| compound | symmetry | system | functional | remark | result |
|---|---|---|---|---|---|
| Fe2Se3O9 | P63/m | - | GGA-PBEsol | not the ground state | maximum spin magnetic moment on a single atom 3.930 Bohr magnetons |
| mercury indium gallium selenide (HgInGaSe$_{4}$) | Aem2 | - | PBE0@PBE | - | computed E$_{g}$^dir 1.840 eV |
| Al3InP4 | P-43m | -0.5% uniaxial strain along [001] | GFN1-xTB (tight binding) | - | volume per atom 22.6 Å3/atom |
| niobium vanadium nitride (Nb$_{2}$VN$_{3}$) | P$\bar{6}$m2 | at 16 GPa | r2SCAN meta-GGA | - | density of states within about 0.2 eV of the Fermi energy 0.116 states/eV per atom |
| intermetallic IrAl$_{5}$ | R$\bar{3}$c | - | GGA-PBEsol | - | volume per atom 14.9 Å3/atom |
| SnMg$_{2}$SiN$_{4}$ | I$\bar{4}$ | +2% biaxial strain in the (001) plane | PBE+D3 | - | electron effective mass m* 0.26 m₀ |
| InBN$_{2}$ | P$\bar{6}$m2 | - | rVV10 | - | calculated density 4.254 g/cc; avg. NN distance r$_{NN}$ 1.893 angstrom; lattice constant a 3.279 angstrom; cell length c 6.440 angstrom; mean distance d$_{avg}$ of the 3 nearest atoms from the In site 1.893 angstrom |
| Bi2Te2Se | R-3m | -4.5% biaxial strain in the (0001) plane | SevenNet-0+D3(BJ) (machine-learned potential) | - | minimum optical phonon frequency ω$_{min}$ at the Γ point (imaginary modes negative) 34.42 1/cm |